crystal & space group & method & theoretical absorption threshold measured from the band-gap energy [eV] & lowest photon energy with direct absorption coefficient α_dir ≥ 10 μm⁻¹ [eV] & linear absorption coefficient (direct transitions, 589 nm) [per μm] & photovoltaic efficiency limit of a 0.5 μm film from direct optical transitions [%] \\
\hline
Tl2H2Te & No. 166 & r2SCAN+rVV10 shifted to the HSE06 gap & 1.08 & 1.80 & 14 & 6.6 \\